Calculated properties

We ran r2SCAN on ScPdB4 (Pbam, #55) and found that its volume per atom is 9.7 Å³ per atom.
When YIrGa (Pnma) is calculated with r2SCAN, the volume per atom is 19.0 Å³ per atom.
When V4Cr3Ir (P4/mmm) is calculated with r2SCAN, the volume per atom is 12.9 Å³ per atom.
We ran r2SCAN+rVV10 on Y4BiP2 (Cmcm, #63) and found that its volume per atom is 26.2 Å³ per atom.